Calculated properties

| formula | symmetry | system | method | remark | calculated bandgap energy [eV] | experiment |
|---|---|---|---|---|---|---|
| 2H-WS2 | P63/mmc | - | HSE06+D3 | - | 1.68 | band gap = 1.3 eV (approximate) |
| LaV2Si2C | P4/mmm | on the lattice of LaW2Si2C | vdW-DF2 | - | 0.00 | - |
| intermetallic TiAg2Al4 | R-3m | - | DFT-PBEsol | - | 0.00 | - |
| LaYSiN2O2 | P3m1 | - | DFT-r2SCAN | - | 1.37 | - |
| Cd2GeSiP4 | I-4 | - | DFT (LDA) | - | 1.18 | - |
| Np2Ni2In | P4/mbm | - | DFT-HSE06 | not the ground state | 0.00 | - |
| TiZrSnS6 | R3 | on the lattice of TiVSnS6 | DFT-HSE06 | - | 1.05 | - |
| Li2ZnGeS4 | I-42m | - | DFT (LDA) | - | 1.99 | Li2ZnGeS4 (α, orthorhombic): band gap = 4.07 eV |
| TiSSe | Pc | - | DFT-HSE06 | - | 1.88 | - |
| Zr4Pt7Ge6 (zirconium platinum germanide) | Im-3m | at 5 gigapascals | DFT-PBEsol | - | 0.00 | - |
| TiRuSi (titanium ruthenium silicide) | Pnma | uniaxial [010] strain of -1% | DFT-PBEsol | - | 0.00 | - |
| FePt2Ni | P4/mmm | +0.75% biaxial strain in the (001) plane | HISS | - | 0.00 | - |
| Sn3GeO8 | Immm | - | DFT-HSE06 | - | 2.83 | - |
| Sr2SiGeH12 | R-3m | (0001) plane strained biaxially by -1.2% | DFT-HSE06 | - | 2.18 | - |
| Ga5AlP2As4 | Pmm2 | - | DFT-PBEsol | - | 1.04 | - |
| intermetallic FeGa4 | P4/mmm | - | DFT-HSE06 | - | 0.00 | - |
| Li2InBiBr6 (lithium indium bismuth bromide) | R-3 | - | DFT-PBEsol | - | 2.16 | - |
| BeHg4Te5 (beryllium mercury telluride) | I-4 | (001) plane strained biaxially by +2.4% | HSEsol | - | 0.39 | - |
| Pd2Au2Sn | P3m1 | - | DFT (LDA) | - | 0.00 | - |
| C14H30Cl2N4O8 | P1 | at 3 gigapascals | HSE06+D3(BJ) | - | 6.19 | - |
| intermetallic TiNb2 | Cmcm | (100) plane strained biaxially by +2% | DFT-HSE06 | - | 0.00 | - |
| Pd5ZnBi | P4/mmm | +3% biaxial strain in the (001) plane | DFT (LDA) | - | 0.00 | - |
| Pb3Hg2S5 (lead mercury sulfide) | R3m | - | DFT-HSE06 | - | 1.25 | - |
| Li2Bi2ZrO4Se2 | I4/mmm | - | LDA+U | - | 1.49 | - |